Computed values

Calculations on the tantalum iridium germanide TaIr₄Ge (space group I4/mmm) with r2SCAN yield a magnetization M of 0.00 μ_B/atom.
Calculations on Sr₄AcAsSe₄ (space group P4/nmm) with r²SCAN+rVV10 yield a ρ_calc of 5.18 g/cm^3, an energy relative to competing phases of 9 meV per atom and an atomization energy per atom of 4.81 eV atom⁻¹.
With r2SCAN, we obtain for PbIn₁₆Se₇S₁₆ (space group Cmm2) an electronic part of the relative permittivity at the r²SCAN level of 5.12.
With the study of adsorption in HSE06 (starting from r²SCAN's structures), we obtain for the (13-1) surface of Cu3Ga2IrO6 (space group C2/m) an adsorption energy E_ads of H₂O calculated with the HSE06 hybrid functional of -1.25 eV.